{"formula": "hydroxylated monoclinic ZrO2 (-111) facet with 4.5 μ-OH groups per nm²", "case": "surface O atom (bonded to 2 Zr, and to Zr of the adsorbate; 0.4 Å below the adsorbate-free surface's top heavy atom) beside the adsorbed product of the step (O)2Zr(NEtMe)2* + H2O → (O)2Zr(NEtMe)(OH)* + HNEtMe (earlier: Zr(NEtMe)4 binds at O-H and loses NEtMe as HNEtMe, then the grafted group loses NEtMe as HNEtMe to another O-H), surface coverage 0.75 nm⁻²", "xc": "r2SCAN+rVV10", "remark": "the product may have lower forms", "shortest bond length O-Zr [Å]": 2.02, "longest bond length O-Zr [Å]": 2.20, "bond length O-Zr (to the adsorbate) [Å]": 2.04}